DFT results

* ZnCd3Ge4N8 in P1: evGW0@PBEsol calculated bandgap energy 2.2 eV
* Sn4PSe3 in I4/mmm: PBEsol volume 25 Å^3/atom
* Ta3Te2 in I4/mmm, two-dimensional (2D) nanosheet, 1-layer: r2SCAN+D3(BJ) density of electronic states g(E) within roughly 0.2 eV on either side of the Fermi level 0.432 states/eV per atom
* GeSi4 in I41/amd, P substituting for Ge, 1 in 10: OFR2 (remark: doubtful: it includes the strain energy of another functional's geometry) ΔE_sub 0.3 eV
* Ta2W in P-3m1, (10-11)-oriented surface, 9.2 Å thick: TM work function Φ 3.5 eV
* YTiSi2O7 in C2, oxygen-site hydrogen (site 2 of 4), 7.14% H substitution: r2SCAN a 6.656 Å, b lattice parameter 8.645 Å, cell parameter along the c axis 4.683 Å, ⟨dNN⟩ at the dopant site 1.530 Å, change in average atomic volume 1.553 %
* MgIr2O6 in P4_2/mnm: PBEsol volume 11 Å^3/atom
* Ir3Ni7 in C2/m, neutral nickel vacancy (site 2 of 4), calculated in a cell of 30 atoms: PBEsol density of electronic states g(E) within roughly 0.4 eV on either side of the Fermi level 1.705 states/eV per atom
* scheelite ScVO4: r2SCAN (remark: doubtful) hole conductivity effective mass (directional harmonic mean) 1.837 mₑ
* Pt2Cu3Zn3 in Pmmm, neutral zinc vacancy (site 2 of 3), 32-atom host supercell, chemical potentials taken from the elemental phases: SevenNet-l3i5 (machine-learned potential) formation energy 1.2 eV
* Nb2CrCo in P4/mmm: LDA density of electronic states g(E) within roughly 0.4 eV on either side of the Fermi level 1.023 states/eV per atom
* Rh5In7 in I4mm, neutral indium vacancy (site 2 of 3), calculated in a cell of 36 atoms: r2SCAN+SOC density of electronic states g(E) within roughly 0.4 eV on either side of the Fermi level 0.566 states/eV per atom
* Ag4Al5 in P-1, (001)-oriented surface, 13.5 Å thick: HSEsol work function Φ 4.5 eV
* LaIrCoO6 in P312, neutral iridium self-interstitial, 27-atom host supercell, chemical potentials taken from the elemental phases: r2SCAN formation energy 0.5 eV
* InAl8 in I4/mmm, (001) surface, 4.0 Å film: LDA (remark: doubtful) density of electronic states g(E) within roughly 0.2 eV on either side of the Fermi level 0.506 states/eV per atom
* MnPt4Pd3 in C2/m, palladium-site iron (next to 4 Mn and 8 Pt), 1 out of 12: r2SCAN ΔE_sub -0.5 eV
* GeO2, thin film exposing the (001) face, thickness ~10 Å, Se replacing the outermost O atoms: PBEsol electron affinity (EA) 4.7 eV
* Cd4HgS4Te in Cm, (010) surface, 6.3 Å film: PBEsol surface energy σ 0.4 J/m^2
* Ti3AlO in Cmcm, (110)-oriented surface, 11.6 Å thick: PBEsol work function Φ 3.5 eV
* benitoite-type BaSi4O9, silicon-site lead (4-fold site), 1 out of 8: evGW0@r2SCAN calculated largest gap near EF 5.046 eV, calculated energy separation between the highest filled and lowest empty states 5.046 eV
* HfTiSnS6 in R3, two-dimensional (2D) nanosheet, number of layers: 2: rVV10 (remark: doubtful: the cells may differ in a second way, such as a distortion that only some of them made, so their differences needn't come from the stated change) ionisation energy 6.6 eV
* PtPdAgGa in P4mm, gallium-site tin, 1 out of 8: PBEsol ΔE_sub 1.0 eV
* W3Rh5 in Amm2, neutral tungsten vacancy (site 2 of 3), supercell size: 32 atoms, chemical potential limit: W-rich: PET-OMat-S (machine-learned potential) formation energy 2.1 eV
* Mg3Nb6O11 in P-3m1, magnesium-site lithium (4-fold site), 1 out of 9: r2SCAN a 6.044 Å, cell parameter along the c axis 7.468 Å, ⟨d⟩ from the doped site to its 4 NNs 2.040 Å, change in average atomic volume -0.162 %
* FeSi in Pm-3m, Ti substituting for Si, 1 in 16: SOGGA (remark: doubtful: the average over energy may be far from the value at the Fermi level itself, and can even change the other way) density of electronic states g(E) within roughly 0.4 eV on either side of the Fermi level 0.499 states/eV per atom
* HgZn3STe3 in P3m1, neutral mercury-on-zinc antisite defect (next to 3 S and 1 Te), calculated in a cell of 32 atoms: r2SCAN avg. 1NN radial relaxation around the defect (+ outward, − inward) 0.166 Å, largest atomic shift in the host crystal 0.185 Å
* Ba2Ag2AsSb in P-6m2, (11-20)-oriented surface, 4.7 Å thick: r2SCAN+D3(BJ)-ATM surface energy σ 0.8 J/m^2
* ScInGaAlAs4 in Pm: LAK (remark: doubtful: it includes the strain energy of another functional's geometry) ΔE_mix vs. Amm2 In2GaAlAs4 and Amm2 Sc2GaAlAs4 1.576 meV atom⁻¹
* ordered Si3.5Ge1.5C2 in R3, neutral silicon vacancy (next to 3 C), 42-atom host supercell, chemical potentials taken from the elemental phases: PBEsol formation energy 2.6 eV
* TiMoSe4 in C2/m: MS1 density of electronic states g(E) within roughly 0.4 eV on either side of the Fermi level 0.533 states/eV per atom
* Co3Ni5Cu2 in P3m1, nickel-site platinum (site 2 of 5), 20% Pt substitution: r2SCAN density of electronic states g(E) within roughly 0.4 eV on either side of the Fermi level 0.913 states/eV per atom, electron spin polarization in an energy window around EF -68.90 %, total magnetic moment per cell 8.717 μ_B, max. atomic spin moment ms 2.109 μ_B
* CrSnS2 in P-1, sulfur-site nitrogen, 1 out of 16: PET-OMat-S (machine-learned potential) ΔE_sub 1.4 eV